According to r2SCAN, Pt$_4$PdMg$_4$(107) (space group No. 139) has a surface energy γ of 1.45 J m⁻².
According to r2SCAN, CuYAs$_2$ (space group No. 139) has a D$_{calc}$ of 6.70 g/cm³, a signed distance to the hull of all other phases (positive above) of 15 meV/atom, a cohesive energy of 4.36 eV per atom and a DOS at E$_F$ of 0.19 per eV per atom.
At the a learned potential, on a structure that the potential relaxed and DFT didn't level, Cd$_2$SbPO$_6$ (space group No. 36) shows a volume after relaxation with a machine-learning interatomic potential instead of DFT of 13.31 Å³/atom, an E$_f$ (MLIP energy and geometry, not DFT-relaxed) of -1.909 eV per atom and a MLIP energy above competing phases (MLIP-relaxed structure, no DFT relaxation) of -2 meV/atom.
At the HSE with exchange set by host (25% Si, 33% Ge) level, Ge grown at 800 °C and doped with Ga to 10^19.88 cm⁻³ shows a log₁₀ of the free-hole density n$_h$ in cm⁻³ of 19.88, an acceptor ionization energy of 0.00983 eV, a log10 of the solid solubility limit in atoms/cm³ of 20.64 and a supersaturation of the dopant of -0.490 eV.
According to PBE, Ir$_3$La (space group No. 221) has a D$_{calc}$ of 16.60 g/cm³, a signed distance to the hull of all other phases (positive above) of 416 meV/atom, a cohesive energy of 6.67 eV per atom and a DOS at E$_F$ of 0.97 per eV per atom.
According to r2SCAN, ScOF (space group No. 43) has a magnetic moment of 0.00 μ_B/atom.
According to PBE, NiTh (space group No. 63) has a D$_{calc}$ of 11.13 g/cm³, a signed distance to the hull of all other phases (positive above) of 9 meV/atom, a cohesive energy of 5.96 eV per atom and a DOS at E$_F$ of 0.92 per eV per atom.
According to r2SCAN+rVV10, Na3AuPo2 (space group R-3c) has a D$_{calc}$ of 5.84 g/cm³, a signed distance to the hull of all other phases (positive above) of 26 meV/atom and a cohesive energy of 2.70 eV per atom.
According to r2SCAN+rVV10, ThNI(0001) (space group No. 166) has an ionisation potential from a semi-local functional of 6.14 eV and an electron affinity χ from a semilocal functional of 4.11 eV.
At the rev-vdW-DF2 level, SnGeS$_2$ (space group No. 11) shows a magnetic moment of 0.00 μ_B/atom.
According to r2SCAN, AlGa$_4$Cu$_3$ (space group No. 166) has a magnetic moment of 0.00 μ_B/atom.
At the PET-MAD, on structures that it relaxed and DFT didn't level, TcW$_4$P$_5$(151) (space group No. 38) (remark: on the W4Tc side of (151), nearest to P and W) shows an energy barrier for dissociating gaseous N$_2$ on the surface from a machine learning force field (MLFF), with structures optimised by the same model of 1.06 eV, a N$_2$ dissociation barrier from the adsorbed state, with energies and relaxed structures from a machine-learned interatomic potential of 1.92 eV, an energy of the N$_2$ dissociation transition state, optimised and evaluated with a machine-learned interatomic potential of 1.06 eV and a co-adsorption energy of neighbouring N$_2$ fragments from a machine-learning interatomic potential at its own optimised geometries of 0.27 eV.
At the r2SCAN+rVV10 level, AuBa$_2$O$_2$Br (space group No. 71) shows a D$_{calc}$ of 6.83 g/cm³ and a cohesive energy of 4.74 eV per atom.
At the PBE (five facets) level, ordered fcc (L1_2) Rh$_3$Ta at a degree of Ta richness of 0.2 shows an average surface energy γ$_{avg}$ of 2.36 J m⁻², a spread of work function values of 246 meV and an average surface stress of 1.55 N/m.
According to r2SCAN, Ac$_2$CeO$_5$ (space group No. 166) has a D$_{calc}$ of 8.50 g/cm³, a signed distance to the hull of all other phases (positive above) of 55 meV/atom and a cohesive energy of 6.76 eV per atom.
According to r2SCAN+rVV10, NaRu2As2 (space group I4/mmm) has a volume per atom of 17.6 Å³/atom.